First-principles data

We ran DFT-PBE on the (100) surface of PdAuCu2Sn2 (space group #107) (8.0 Å thick layer) and found that its surface energy γ is 0.83 J m-2.
We ran DFT-PBE on the (100) surface of HfZrNbN3 (space group P21/m) (11.2 Å film) and found that its surface energy γ is 2.37 J m-2.
We ran AM05 on the (100) surface of wurtzite-derived ZnSiN2 (13.1 Å thick layer) (remark: doubtful: it includes the strain energy of another functional's geometry) and found that its surface energy γ is 2.21 J m-2.
We ran SevenNet-l3i5 (machine-learned potential) on the (010) surface of ordered CoSi0.25Ge0.75 (space group #8) (7.3 Å thick layer) and found that its surface energy γ is 1.34 J m-2.
When the (100) surface of MgInAl2Si2 (space group #31) (6.0 Å thick layer) is calculated with DFT-PBE (remark: doubtful: it includes the strain energy of another functional's geometry), the surface energy γ is 0.60 J m-2.
When the (001) surface of CuAuSn (space group I4/mmm) (6.5 Å film) is calculated with DFT (LDA) (remark: doubtful: it includes the strain energy of another functional's geometry), the surface energy γ is 0.83 J m-2.
We ran SevenNet-l3i5 (machine-learned potential) on the (11-20) surface of TlSbTe2 (space group #166) (6.7 Å thick layer) and found that its surface energy γ is 0.34 J m-2.
We ran DFT-PBE on the (11-20) surface of Ga3PAsSb (space group P3m1) (4.1 Å film) (remark: doubtful: it includes the strain energy of another functional's geometry) and found that its surface energy γ is 0.41 J m-2.
When the (110) surface of chalcopyrite CdGeAs2 (6.3 Å thick layer) is calculated with PBEsol+D3(BJ) (remark: doubtful: it includes the strain energy of another functional's geometry), the surface energy γ is 0.89 J m-2.
We ran DFT-PBE on the (11-20) surface of Li2NbBiO6 (space group #148) (7.8 Å thick layer) (remark: doubtful: it includes the strain energy of another functional's geometry) and found that its surface energy γ is 0.92 J m-2.
When the (010) surface of SrZn2Si2 (space group #44) (8.9 Å thick layer) is calculated with DFT-PBEsol, the surface energy γ is 0.93 J m-2.
When the (100) surface of D022 VNi3 (3.5 Å thick layer) is calculated with MEAM (force field), the surface energy γ is 2.01 J m-2.